Simulation summary

We ran r²SCAN on orthorhombic CaAu in Pnma, orthorhombic and found that its optical dielectric constant (real part, 633 nm) is -7.2 and its imaginary part of the relative permittivity at 633 nm is 6.4.
When rhombohedral Y₂Ni₆B in R-3m, rhombohedral is calculated with r²SCAN, the optical dielectric constant (real part, 633 nm) is 2.2 and the imaginary part of the relative permittivity at 633 nm is 28.
We ran r²SCAN on orthorhombic CaIr₂Al₃ in Cmcm, orthorhombic and found that its optical dielectric constant (real part, 633 nm) is -6.3 and its imaginary part of the relative permittivity at 633 nm is 10.
We ran r²SCAN on tetragonal MnPd₅Sn in P4/mmm, tetragonal and found that its optical dielectric constant (real part, 633 nm) is -2.5 and its imaginary part of the relative permittivity at 633 nm is 24.
When monoclinic HgCd₄O₅ in C2/m, monoclinic is calculated with r²SCAN, the optical dielectric constant (real part, 633 nm) is 7.4 and the imaginary part of the relative permittivity at 633 nm is 2.6.
We ran r²SCAN on hexagonal Nb₇Fe₃B₈ in P6/mmm, hexagonal and found that its optical dielectric constant (real part, 633 nm) is 3.6 and its imaginary part of the relative permittivity at 633 nm is 22.
When orthorhombic Y₂AgTe in Cmcm, orthorhombic is calculated with r²SCAN+rVV10, the optical dielectric constant (real part, 633 nm) is -2.3 and the imaginary part of the relative permittivity at 633 nm is 7.3.
We ran r²SCAN on rhombohedral Sc₄Pd₂CuAg in R-3m, rhombohedral and found that its optical dielectric constant (real part, 633 nm) is -4.0 and its imaginary part of the relative permittivity at 633 nm is 5.8.
We ran r²SCAN on orthorhombic Ni₂IrCu in Cmmm, orthorhombic and found that its optical dielectric constant (real part, 633 nm) is -15 and its imaginary part of the relative permittivity at 633 nm is 24.
We ran r²SCAN on orthorhombic La₂Ga₃Ge in Fmmm, orthorhombic and found that its optical dielectric constant (real part, 633 nm) is -5.0 and its imaginary part of the relative permittivity at 633 nm is 18.
We ran r²SCAN on Y2Pd4AlGe3 in P-4m2 and found that its optical dielectric constant (real part, 633 nm) is -4.3 and its imaginary part of the relative permittivity at 633 nm is 13.
When Zr4RhSi in I422 is calculated with r²SCAN, the optical dielectric constant (real part, 633 nm) is -9.3 and the imaginary part of the relative permittivity at 633 nm is 21.